## Ge4Si5C3 (space group P3m1, #156), neutral Ge-on-C antisite defect (GeC) (site 2 of 3), relative to the pure elements, supercell of 36 atoms
GGA-PBEsol results
ΔEf: -0.74 eV

## calcium platinum zinc silicide Ca2Pt4ZnSi3 (space group P-4m2, #115), neutral Ca-on-Zn antisite defect (CaZn), relative to the pure elements, supercell of 40 atoms
PET-MAD-S 1.6 (machine-learned potential) results
ΔEf: 0.49 eV

## Zr3S2Se3Te, neutral Se-on-Zr antisite defect (SeZr) (next to 1 S, 4 Se and 1 Te) in a sheet, relative to the pure elements, supercell of 27 atoms
HSE results
ΔEf: 5.61 eV

## intermetallic Nb7Mo5 (space group Cmmm, #65), neutral N in an interstitial position (N_{i}), molybdenum-rich, 24 atoms/cell
PET-MAD-S 1.6 (machine-learned potential) results
ΔEf: -2.08 eV

## intermetallic ScTi4Rh5 (space group P4/mmm, #123), neutral Ti vacancy (VTi) (14-fold site), relative to the pure elements, supercell of 40 atoms
SevenNet-0 (machine-learned potential) results
ΔEf: 1.34 eV

## intermetallic Mg12In3Bi (space group P4/mmm, #123), neutral Bi-on-Mg antisite defect (BiMg) (site 5 of 5), relative to the pure elements, supercell of 32 atoms
r²SCAN results
ΔEf: 0.28 eV

## beryllium lanthanum chromium sulfide BeLa3CrS7 (space group P6_3, #173), neutral La vacancy (VLa), relative to the pure elements, supercell of 24 atoms
r²SCAN results
remark: not the ground state
ΔEf: 9.97 eV

## alpha-LiMgN (space group F-43m, #216), neutral Li vacancy (VLi), relative to the pure elements, supercell of 48 atoms
r²SCAN results
ΔEf: 2.16 eV

## TbC3O6H3 (space group R3m), neutral O vacancy (3-fold site), 26-atom cell, from the pure elements
r²SCAN results
remark: doubtful: it includes the strain energy of another functional's geometry
ΔEf: 5.19 eV

## intermetallic Y8CoIn3 (space group P6_3mc, #186), neutral Y vacancy (VY) (site 2 of 4), relative to the pure elements, supercell of 24 atoms
LDA results
remark: doubtful: it includes the strain energy of another functional's geometry
ΔEf: 2.52 eV

## WTlOBr4 (space group C2/m), neutral Br vacancy (site 1 of 2), 28-atom cell, from the pure elements
HSE results
remark: doubtful: it includes the strain energy of another functional's geometry
ΔEf: 1.95 eV

## intermetallic MnIrCoAl (space group F-43m, #216), neutral Al vacancy (VAl), relative to the pure elements, supercell of 32 atoms
TM results
remark: doubtful: it includes the strain energy of another functional's geometry
ΔEf: 4.58 eV